DFT results

DFT (r2SCAN) predicts that Cs2CdSnO4 [I-4, tetragonal] has a V/N of 21 Å3/atom.